Computed values

LAK on r2SCAN geometries run on reduced-density amorphous InGaZnO4 (ρ = 5.53 g cm⁻³), Ga atom (bonded to 4 O; to 5 O without the defect; 3.14 Å from the defect) at an O vacancy holding one H (charge -1; as H on metal; the missing O was bonded to 1 In and 2 Zn; nearest metals Zn at 1.2 Å, In at 1.9 Å, Zn at 2.1 Å, Ga at 3.1 Å and Zn at 3.7 Å) (remark: such values missed their lab check; a learned potential made the glass; metals trap two of the electrons, and in HSE06 such forms are almost never as stable as charge +1; includes a lasting rearrangement of the glass) finished: quadrupole coupling C_Q of ⁷¹Ga = -10.2 MHz